{"formula": "Mg3CoO4", "sg": "Cmmm, orthorhombic", "xc": "r2SCAN+U", "phonon free energy Fph(50 K) [meV atom⁻¹]": 70, "phonon free energy Fph(100 K) [meV atom⁻¹]": 69, "phonon free energy Fph(200 K) [meV atom⁻¹]": 64, "phonon free energy Fph(298 K) [meV atom⁻¹]": 52, "phonon free energy Fph(600 K) [meV atom⁻¹]": -21, "phonon free energy Fph(1000 K) [meV atom⁻¹]": -173}
{"formula": "orthorhombic NiGe", "sg": "Pnma", "xc": "r2SCAN meta-GGA", "phonon free energy Fph(50 K) [meV atom⁻¹]": 34, "phonon free energy Fph(100 K) [meV atom⁻¹]": 32, "phonon free energy Fph(200 K) [meV atom⁻¹]": 16, "phonon free energy Fph(298 K) [meV atom⁻¹]": -11, "phonon free energy Fph(600 K) [meV atom⁻¹]": -134, "phonon free energy Fph(1000 K) [meV atom⁻¹]": -357}
{"formula": "Sn7Te10", "sg": "R-3m, rhombohedral", "xc": "r2SCAN+rVV10", "phonon free energy Fph(50 K) [meV atom⁻¹]": 15, "phonon free energy Fph(100 K) [meV atom⁻¹]": 7, "phonon free energy Fph(200 K) [meV atom⁻¹]": -25, "phonon free energy Fph(298 K) [meV atom⁻¹]": -69, "phonon free energy Fph(600 K) [meV atom⁻¹]": -248, "phonon free energy Fph(1000 K) [meV atom⁻¹]": -546}
{"formula": "CsUF6", "sg": "R-3", "xc": "r2SCAN+U", "phonon free energy Fph(50 K) [meV atom⁻¹]": 38, "phonon free energy Fph(100 K) [meV atom⁻¹]": 32, "phonon free energy Fph(200 K) [meV atom⁻¹]": 9, "phonon free energy Fph(298 K) [meV atom⁻¹]": -23, "phonon free energy Fph(600 K) [meV atom⁻¹]": -163, "phonon free energy Fph(1000 K) [meV atom⁻¹]": -408}
{"formula": "MnGa4", "sg": "Im-3m", "xc": "r2SCAN meta-GGA", "phonon free energy Fph(50 K) [meV atom⁻¹]": 31, "phonon free energy Fph(100 K) [meV atom⁻¹]": 27, "phonon free energy Fph(200 K) [meV atom⁻¹]": 8, "phonon free energy Fph(298 K) [meV atom⁻¹]": -22, "phonon free energy Fph(600 K) [meV atom⁻¹]": -158, "phonon free energy Fph(1000 K) [meV atom⁻¹]": -397}
{"formula": "BaMg2Ge2", "sg": "I4/mmm", "xc": "r2SCAN meta-GGA", "phonon free energy Fph(50 K) [meV atom⁻¹]": 28, "phonon free energy Fph(100 K) [meV atom⁻¹]": 24, "phonon free energy Fph(200 K) [meV atom⁻¹]": 3, "phonon free energy Fph(298 K) [meV atom⁻¹]": -28, "phonon free energy Fph(600 K) [meV atom⁻¹]": -169, "phonon free energy Fph(1000 K) [meV atom⁻¹]": -415}
{"formula": "vacancy-ordered double perovskite Cs2PdI6", "xc": "r2SCAN+rVV10", "phonon free energy Fph(50 K) [meV atom⁻¹]": 12, "phonon free energy Fph(100 K) [meV atom⁻¹]": 0.0, "phonon free energy Fph(200 K) [meV atom⁻¹]": -38, "phonon free energy Fph(298 K) [meV atom⁻¹]": -88, "phonon free energy Fph(600 K) [meV atom⁻¹]": -286, "phonon free energy Fph(1000 K) [meV atom⁻¹]": -609}
{"formula": "Mg3In2S6", "sg": "R3, rhombohedral", "xc": "r2SCAN+rVV10", "phonon free energy Fph(50 K) [meV atom⁻¹]": 41, "phonon free energy Fph(100 K) [meV atom⁻¹]": 38, "phonon free energy Fph(200 K) [meV atom⁻¹]": 22, "phonon free energy Fph(298 K) [meV atom⁻¹]": -4, "phonon free energy Fph(600 K) [meV atom⁻¹]": -123, "phonon free energy Fph(1000 K) [meV atom⁻¹]": -340}
{"formula": "β-LiAsSe2", "xc": "r2SCAN meta-GGA", "phonon free energy Fph(50 K) [meV atom⁻¹]": 27, "phonon free energy Fph(100 K) [meV atom⁻¹]": 22, "phonon free energy Fph(200 K) [meV atom⁻¹]": 0.0, "phonon free energy Fph(298 K) [meV atom⁻¹]": -34, "phonon free energy Fph(600 K) [meV atom⁻¹]": -179, "phonon free energy Fph(1000 K) [meV atom⁻¹]": -432}
{"formula": "AuSn", "sg": "P21/m, monoclinic", "xc": "r2SCAN meta-GGA", "phonon free energy Fph(50 K) [meV atom⁻¹]": 13, "phonon free energy Fph(100 K) [meV atom⁻¹]": 3, "phonon free energy Fph(200 K) [meV atom⁻¹]": -33, "phonon free energy Fph(298 K) [meV atom⁻¹]": -80, "phonon free energy Fph(600 K) [meV atom⁻¹]": -271, "phonon free energy Fph(1000 K) [meV atom⁻¹]": -584}
{"formula": "SrCa4S5", "sg": "C2/m", "xc": "r2SCAN meta-GGA", "phonon free energy Fph(50 K) [meV atom⁻¹]": 35, "phonon free energy Fph(100 K) [meV atom⁻¹]": 33, "phonon free energy Fph(200 K) [meV atom⁻¹]": 18, "phonon free energy Fph(298 K) [meV atom⁻¹]": -7, "phonon free energy Fph(600 K) [meV atom⁻¹]": -127, "phonon free energy Fph(1000 K) [meV atom⁻¹]": -346}
{"formula": "ZrO2", "sg": "P42/nmc", "xc": "r2SCAN meta-GGA", "phonon free energy Fph(50 K) [meV atom⁻¹]": 68, "phonon free energy Fph(100 K) [meV atom⁻¹]": 67, "phonon free energy Fph(200 K) [meV atom⁻¹]": 59, "phonon free energy Fph(298 K) [meV atom⁻¹]": 43, "phonon free energy Fph(600 K) [meV atom⁻¹]": -40, "phonon free energy Fph(1000 K) [meV atom⁻¹]": -206}
{"formula": "BaY2PdO5", "sg": "P4/mbm, tetragonal", "xc": "r2SCAN meta-GGA", "phonon free energy Fph(50 K) [meV atom⁻¹]": 53, "phonon free energy Fph(100 K) [meV atom⁻¹]": 51, "phonon free energy Fph(200 K) [meV atom⁻¹]": 39, "phonon free energy Fph(298 K) [meV atom⁻¹]": 18, "phonon free energy Fph(600 K) [meV atom⁻¹]": -85, "phonon free energy Fph(1000 K) [meV atom⁻¹]": -278}
{"formula": "Ti3O3N2", "sg": "Cm, monoclinic", "xc": "r2SCAN meta-GGA", "phonon free energy Fph(50 K) [meV atom⁻¹]": 76, "phonon free energy Fph(100 K) [meV atom⁻¹]": 75, "phonon free energy Fph(200 K) [meV atom⁻¹]": 69, "phonon free energy Fph(298 K) [meV atom⁻¹]": 56, "phonon free energy Fph(600 K) [meV atom⁻¹]": -17, "phonon free energy Fph(1000 K) [meV atom⁻¹]": -169}
{"formula": "Cu2ZnSiSeS3", "sg": "Cm, monoclinic", "xc": "r2SCAN meta-GGA", "phonon free energy Fph(50 K) [meV atom⁻¹]": 41, "phonon free energy Fph(100 K) [meV atom⁻¹]": 37, "phonon free energy Fph(200 K) [meV atom⁻¹]": 21, "phonon free energy Fph(298 K) [meV atom⁻¹]": -5, "phonon free energy Fph(600 K) [meV atom⁻¹]": -126, "phonon free energy Fph(1000 K) [meV atom⁻¹]": -345}
{"formula": "Ir2TiAl", "sg": "I4/mmm", "xc": "r2SCAN meta-GGA", "phonon free energy Fph(50 K) [meV atom⁻¹]": 37, "phonon free energy Fph(100 K) [meV atom⁻¹]": 34, "phonon free energy Fph(200 K) [meV atom⁻¹]": 17, "phonon free energy Fph(298 K) [meV atom⁻¹]": -10, "phonon free energy Fph(600 K) [meV atom⁻¹]": -133, "phonon free energy Fph(1000 K) [meV atom⁻¹]": -356}
{"formula": "BaNi(SO4)2", "sg": "C2/m, monoclinic", "xc": "r2SCAN+U", "phonon free energy Fph(50 K) [meV atom⁻¹]": 89, "phonon free energy Fph(100 K) [meV atom⁻¹]": 87, "phonon free energy Fph(200 K) [meV atom⁻¹]": 77, "phonon free energy Fph(298 K) [meV atom⁻¹]": 60, "phonon free energy Fph(600 K) [meV atom⁻¹]": -22, "phonon free energy Fph(1000 K) [meV atom⁻¹]": -183}
{"formula": "Y3MnGaS7", "sg": "P63, hexagonal", "xc": "r2SCAN meta-GGA", "phonon free energy Fph(50 K) [meV atom⁻¹]": 37, "phonon free energy Fph(100 K) [meV atom⁻¹]": 34, "phonon free energy Fph(200 K) [meV atom⁻¹]": 18, "phonon free energy Fph(298 K) [meV atom⁻¹]": -8, "phonon free energy Fph(600 K) [meV atom⁻¹]": -129, "phonon free energy Fph(1000 K) [meV atom⁻¹]": -349}
{"formula": "Co3O4", "sg": "Fd-3m", "xc": "r2SCAN+U", "phonon free energy Fph(50 K) [meV atom⁻¹]": 82, "phonon free energy Fph(100 K) [meV atom⁻¹]": 81, "phonon free energy Fph(200 K) [meV atom⁻¹]": 76, "phonon free energy Fph(298 K) [meV atom⁻¹]": 65, "phonon free energy Fph(600 K) [meV atom⁻¹]": -1, "phonon free energy Fph(1000 K) [meV atom⁻¹]": -142}
{"formula": "CuAuSn", "sg": "I4/mmm, tetragonal", "xc": "r2SCAN meta-GGA", "phonon free energy Fph(50 K) [meV atom⁻¹]": 17, "phonon free energy Fph(100 K) [meV atom⁻¹]": 9, "phonon free energy Fph(200 K) [meV atom⁻¹]": -21, "phonon free energy Fph(298 K) [meV atom⁻¹]": -64, "phonon free energy Fph(600 K) [meV atom⁻¹]": -238, "phonon free energy Fph(1000 K) [meV atom⁻¹]": -529}
{"formula": "CuMg(SO4)2", "sg": "P21/c, monoclinic", "xc": "r2SCAN meta-GGA", "phonon free energy Fph(50 K) [meV atom⁻¹]": 95, "phonon free energy Fph(100 K) [meV atom⁻¹]": 94, "phonon free energy Fph(200 K) [meV atom⁻¹]": 86, "phonon free energy Fph(298 K) [meV atom⁻¹]": 72, "phonon free energy Fph(600 K) [meV atom⁻¹]": 0.0, "phonon free energy Fph(1000 K) [meV atom⁻¹]": -147}
{"formula": "orthorhombic MnAl6", "xc": "r2SCAN meta-GGA", "phonon free energy Fph(50 K) [meV atom⁻¹]": 46, "phonon free energy Fph(100 K) [meV atom⁻¹]": 45, "phonon free energy Fph(200 K) [meV atom⁻¹]": 34, "phonon free energy Fph(298 K) [meV atom⁻¹]": 13, "phonon free energy Fph(600 K) [meV atom⁻¹]": -89, "phonon free energy Fph(1000 K) [meV atom⁻¹]": -283}
{"formula": "K2EuF6", "sg": "Immm", "xc": "r2SCAN meta-GGA", "phonon free energy Fph(50 K) [meV atom⁻¹]": 39, "phonon free energy Fph(100 K) [meV atom⁻¹]": 36, "phonon free energy Fph(200 K) [meV atom⁻¹]": 21, "phonon free energy Fph(298 K) [meV atom⁻¹]": -4, "phonon free energy Fph(600 K) [meV atom⁻¹]": -123, "phonon free energy Fph(1000 K) [meV atom⁻¹]": -340}
{"formula": "Y2CuZnAs2O2", "sg": "P-4m2, tetragonal", "xc": "r2SCAN meta-GGA", "phonon free energy Fph(50 K) [meV atom⁻¹]": 40, "phonon free energy Fph(100 K) [meV atom⁻¹]": 37, "phonon free energy Fph(200 K) [meV atom⁻¹]": 20, "phonon free energy Fph(298 K) [meV atom⁻¹]": -7, "phonon free energy Fph(600 K) [meV atom⁻¹]": -130, "phonon free energy Fph(1000 K) [meV atom⁻¹]": -352}